Simulation summary

Compound; Symmetry; Theory; Magnetic moment per atom [Bohr magnetons per atom]
YRh₂GaB; Cmcm, orthorhombic; DFT-r2SCAN; 0.00
NaBa₄TlBi₄; I222, orthorhombic; r2SCAN+rVV10; 0.00